Ca$_{2}$MoAgO$_{6}$ (C2/m) by SCAN => electronic DOS in a window of about ±0.2 eV centered on the Fermi energy 0.351 states/eV per atom
Ti2Ta2Nb2C3 (C2/m), +1.5% biaxial strain in the (001) plane, other dimensions held by rev-vdW-DF2 => electronic DOS in a window of about ±0.2 eV centered on the Fermi energy 0.550 states/eV per atom, E$_{strained}$ − E$_{unstrained}$ 9.987 meV/atom, mean in-plane stress σ$_{∥}$ (positive = tensile) 7.272 GPa
Ti$_{3}$Ru$_{3}$GeSi$_{2}$ (P-62m) by DFT (r2SCAN) => electronic DOS in a window of about ±0.2 eV centered on the Fermi energy 0.534 states/eV per atom
CaCu$_{2}$In (R-3m) by hybrid DFT (HSE06) => electronic DOS in a window of about ±0.2 eV centered on the Fermi energy 0.334 states/eV per atom, average v$_{F}$ 8.979 10⁵ m/s, G$_{VRH}$ 25.95 GPa, isotropic Young's modulus in the Voigt–Reuss–Hill (VRH) scheme 65.40 GPa, elastic constant C$_{11}$ 125.8 GPa, elastic constant C$_{12}$ 53.00 GPa
Rh8Ge (I4/mmm), +3% biaxial strain in the (110) plane, other dimensions held by DFT (r2SCAN) => electronic DOS in a window of about ±0.2 eV centered on the Fermi energy 1.526 states/eV per atom, mean in-plane stress σ$_{∥}$ (positive = tensile) 13.70 GPa
Ti$_{2}$MoSi$_{2}$ (P4/mbm), in the V$_{2}$MoSi$_{2}$ lattice by hybrid DFT (HSE06) => electronic DOS in a window of about ±0.2 eV centered on the Fermi energy 0.273 states/eV per atom
HfPtNi$_{4}$ (F-43m) by DFT (PBEsol) => electronic DOS in a window of about ±0.2 eV centered on the Fermi energy 1.006 states/eV per atom
Ca$_{2}$MgAg$_{4}$Al$_{3}$ (P-4m2), in the Ca$_{2}$MgAg$_{4}$Ga$_{3}$ lattice by PBEsol+D3(BJ) => electronic DOS in a window of about ±0.2 eV centered on the Fermi energy 0.476 states/eV per atom